## double perovskite IrLa2O6Zn, at 5 GPa
PBEsol results
volume per atom: 12.1 Å^3/atom

## NbS2Se2W (P-3m1, #164)
GFN1-xTB (tight binding) results
remark: doubtful: it relaxed to a cell whose proportions differ from the given one's by over 8%
volume per atom: 17.3 Å^3/atom

## C6H8N10O10 (P-1, #2), at 1.5 GPa
HSE06+D3 results
theoretical band gap: 3.44 eV

## Hf2S2Se4Ta (P3m1, #156), -0.8% uniaxial strain along [0001]
r2SCAN+rVV10 results
near-Fermi-level density of states (DOS, window half-width ≈ 0.2 eV): 0.290 states/eV per atom
E_strained − E_unstrained: 0.244 meV/atom
σ_uniaxial (tensile > 0): -0.329 GPa